Calculated properties

crystal & space group & case & method & remark & result \\
\hline
bare Si(100), with buckled dimers (p(2×2)) versus methylated amorphous SiO2 (a model of SiOCH), with 2.8 Si-CH3 and 1.4 OH per nm² & - & initial uptake of B2H6 with no inhibitor, under 10 Pa of precursor & transition-state theory on rev-vdW-DF2//r2SCAN+rVV10 (no better than guessing on published processes) & this method missed its lab check on sticking probabilities; first steps on ideal surfaces, not a film's selectivity; one patch of a glass that a learned potential made; the limits are for a further step that takes 1 s or no time; the slab may have a lower form; this approach missed its lab check on selectivity; uptake on bare Si may be too low & lower limit of log10 of the uptake rate on bare Si over that on SiOCH (400 °C) 4.3; lower limit of log10 of the uptake rate on bare Si over that on SiOCH (500 °C) 2.1; lower limit of log10 of the uptake rate on bare Si over that on SiOCH (600 °C) 0.3; upper limit of log10 of the uptake rate on bare Si over that on SiOCH (400 °C) 7.6; upper limit of log10 of the uptake rate on bare Si over that on SiOCH (500 °C) 6.5; upper limit of log10 of the uptake rate on bare Si over that on SiOCH (600 °C) 5.7 \\
monoclinic HfO₂ & #14 & beryllium-for-hafnium substitution (BeHf), spin magnetic moments of 1 and 0 μB in charge states -1 and -2, respectively & DFT-r2SCAN & it has rearranged away from the named sites; one charge is never the lowest (negative U); from an extrapolated curve; such barriers missed their lab check, and real ones can be far lower & Marcus capture barrier (electron capture at charge -1) 2.32 eV \\
Ba₃Ge₂N₂ & #11 & r2SCAN-optimized geometry with lattice parameters b < a < c & r2SCAN with spin–orbit coupling & without dispersion, so weakly bound layers or chains may lie too far apart & mean Fermi velocity 4.43 ×10⁵ m/s \\
wurtzite-type Al₀.₇₅Sc₀.₂₅N with calcium substituted on 2.08% and zirconium on 2.08% of the cation sites & - & cell relaxed to zero stress, single Al₃₄Sc₁₂ZrCaN₄₈ SQS, all units switched together via the layered hexagonal phase & r2SCAN+rVV10 & - & mean travel of the anions relative to the cations 1.088 Å; effective charge of an anion over its travel -3.00 e \\
loss of one Cl atom from adsorbed BCl₂ to the Ru(0001) surface, leaving BCl* and Cl* & - & - & RPBE//rev-vdW-DF2 & not checked against measurements & reaction energy (each species adsorbed separately) -1.12 eV \\
YAl₃N₄ & #8 & tantalum-for-aluminum substitution (TaAl), atomically ordered alloy, substitution at the 2a Wyckoff site, 4 neighbouring N atoms, average site–N distance 1.95 Å & DD-RSH-CAM & - & zero phonon line (hole capture at charge +1) 3.34 eV; relaxation energy (hole capture at charge +1) 0.92 eV; mean phonon energy (hole capture at charge +1) 72 meV; lower bound on the Huang Rhys factor (hole capture at charge +1) 12.7; classical barrier to nonradiative capture (hole capture at charge +1) 1.61 eV; emission peak if radiative (hole capture at charge +1) 2.43 eV \\
isolated neutral V–Ni atom pair & - & zero of energy at infinitely separated atoms, lowest electronic state obtained & scalar-relativistic PBE0 & not checked against measurements & interaction energy (1.8 Å apart) -0.564 eV; interaction energy (2 Å apart) -1.181 eV \\
bare W(110) versus amorphous SiO2 with 4.1 OH per nm² & - & initial uptake of tris(tert-butoxy)(hydroxy)silane with no inhibitor, precursor at 10 Pa & transition-state theory on r2SCAN+rVV10 (no better than guessing on published processes) & this method missed its lab check on sticking probabilities; first steps on ideal surfaces, not a film's selectivity; one patch of a glass that a learned potential made; the limits are for a further step that takes 1 s or no time; the slab has a lower form; this approach missed its lab check on selectivity & lower limit of log10 of the uptake rate on W(110) over that on SiO2 (150 °C) 0.0; lower limit of log10 of the uptake rate on W(110) over that on SiO2 (250 °C) 4.7; lower limit of log10 of the uptake rate on W(110) over that on SiO2 (350 °C) 5.1; upper limit of log10 of the uptake rate on W(110) over that on SiO2 (150 °C) 4.1; upper limit of log10 of the uptake rate on W(110) over that on SiO2 (250 °C) 6.1; upper limit of log10 of the uptake rate on W(110) over that on SiO2 (350 °C) 6.9 \\
Rh & #225 & S–vacancy complex, S neighboring 8 Rh, incl. vacancy formation, μ_S from S₂(g) & PBEsol on rescaled r2SCAN geometries & not checked against measurements & solution energy (without zero-point energy) 0.21 eV; solution energy (with zero-point energy from r2SCAN) 0.22 eV \\
a-SiO₂ (4.1 OH/nm²) & - & tetrakis(dimethylamido)hafnium adsorbed on a full inhibitor layer of dichlorodimethylsilane (bound by SiMe2Cl2 + H* → SiC2H6Cl* + HCl; 2.8 per nm²), 1.45 nm² of surface per supercell & rev-vdW-DF2//r2SCAN+rVV10 & not checked against measurements; one patch of a glass that a learned potential made; the slab has a lower form & molecular adsorption energy (negative if bound) -0.61 eV \\
5-layer stack of GaSe in AbbA BccB AbbA BccB AbbA stacking & - & stacking sequence read from the bottom up, capital letters denote anions & HSE06-D3(BJ) on r2SCAN+rVV10 geometries & not checked against measurements & electrostatic potential step (vacuum above minus below) 0.0 mV; out-of-plane 2D polarization (positive upward) 0.000 pC/m \\
amorphous ternary oxide containing gallium and zinc in a mole ratio of 1 to 5 & - & Zn atom (neighbours O at 1.89 and 1.97 Å; H at 1.58 Å; nearest metal Zn at 3.16 Å; 1.58 Å from the defect) at an O vacancy holding one H (charge 0; as H on metal; the missing O was bonded to 1 Ga and 3 Zn; nearest metals Ga at 1.7 Å, Zn at 2.1 Å, Zn at 2.1 Å, Zn at 2.5 Å and Ga at 3.2 Å) & DFT-r2SCAN & not checked against measurements; a learned potential made the glass; the isotropic part lacks core polarization; this form is never the stable one in HSE06 & isotropic ⁶⁷Zn hyperfine coupling -11.2 MHz; principal ⁶⁷Zn hyperfine value (smallest in size) -4.8 MHz; principal ⁶⁷Zn hyperfine value (middle in size) -13.7 MHz; principal ⁶⁷Zn hyperfine value (largest in size) -15.1 MHz \\